decomposition of surface-bound MoOCl4 to surface-bound MoCl4 and O on Mo(110) with 5.3 coadsorbed NH per nm², cell cross-section 1.12 nm^2; harmonic transition-state theory on RPBE//rev-vdW-DF2 (remark: the layer rearranges into a higher form than its reference, and a lower one may exist; may be too fast, as any rise to the separated fragments isn't counted); log10 of the reaction probability per collision from the gas (300 °C, if the layer doesn't block it): 0.0
the reaction Ru(PhEt)(chd)* → Ru(chd)* + PhEt* on Ru(0001) precovered with 5.0 O per nm², 1.59 nm² cell, PhEt: ethylbenzene, chd: 1,3-cyclohexadiene; harmonic transition-state theory on optB88-vdW//rev-vdW-DF2 (remark: the same calculation in rev-vdW-DF2 missed its lab check on clean surfaces' barriers; any barrier to entering the layer is left out; DFT didn't follow the whole path; the saddle is mainly another motion than the bond's breaking; may be too fast, as any rise to the separated fragments isn't counted); log10 of the reaction probability per collision from the gas (300 °C, if the layer doesn't block it): 0.0